Q: What does HSE06+D3(BJ) give for Sr$_{2}$AsPS$_{6}$ (R3)?
A: The volume is 24.3 Å3/atom.

Q: What does r²SCAN give for In3Al2GaSb6 (P31m)?
A: The E$_{form}$ is -0.22 eV atom⁻¹.

Q: What does HSE06 give for wurtzite AlP (P6$_{3}$mc) (remark: doubtful: it includes the strain energy of another functional's geometry)?
A: The E$_{form}$ is -0.73 eV atom⁻¹.
Measurements on AlP (F-43m) find a formation enthalpy of -166.5 kJ/mol (single crystal, 298 K).

Q: What does r²SCAN give for Rb$_{2}$HfCl$_{4}$Br$_{2}$ (I4/mmm)?
A: The static ε$_{r}$ is 8.0.